First-principles data

At the r2SCAN level, Ga3V5 (I4/mcm) shows an incompressibility of 132 GPa.
According to r2SCAN, Ti2Ir5AlB2 (P4/mbm) has a number of 3d electrons per titanium atom in filled states of 2.8, a band center ε_3d − EF of occupied Ti states of -3.10 eV, a number of 5d electrons per iridium atom in filled states of 7.9, a band center ε_5d − EF of occupied Ir states of -4.37 eV, a number of 3p electrons per aluminum atom in filled states of 2.3 and a band center ε_3p − EF of occupied Al states of -5.10 eV.